* clean TiN(100) slab, intact adsorbed SiH2, coverage 0.86 per nm²: r2SCAN on r2SCAN+rVV10 geometries WF after adsorption 3.17 eV
* clean Pt(111), reacted HBr (split into Br (on Pt) and H (on Pt)), coverage 0.94 per nm²: r2SCAN on r2SCAN+rVV10 geometries (remark: other products may be lower) WF after adsorption 5.47 eV
* bare Rh(111), intact adsorbed tBuNH2, coverage 1.01 per nm²: r2SCAN on r2SCAN+rVV10 geometries WF after adsorption 3.81 eV